Calculated properties

Si<sub>2</sub>N<sub>2</sub>O, recoil event initiated on the silicon sublattice, sinoite-type, a > b > c, 3 N + 1 O coordinated site, 200 atoms, T = 0 K, recoil ~3° off a bond line and tilted toward that bonded atom, 3° off the closest bond, 97° to the c axis, passing 0.1 Å from the O atom 1.6 Å ahead, one run with a 32.6 eV recoil by RPBE on r2SCAN geometries (remark: not checked against measurements) → potential energy over the perfect crystal's (at the trajectory's highest frame) 23.55 eV
α-cristobalite SiO2(101) with 4.9 single silanols per nm², C atom (in C10H25HfN2O; bonded to 3 H and N; C-N 1.44 Å) of the adsorbed product of the step O-Hf(NEtMe)3* + tBuOH → O-Hf(NEtMe)2(OtBu)* + HNEtMe (earlier: Hf(NEtMe)4 binds at O-H and loses NEtMe as HNEtMe), coverage 0.61 per nm² by HSE06 ΔSCF on r2SCAN+rVV10 geometries (remark: not checked against measurements; the product may have lower forms) → core-level C 1s binding-energy shift (relative to C bonded to 3 H and N in gaseous Hf(NEtMe)4, a mean over 4 such atoms) -0.18 eV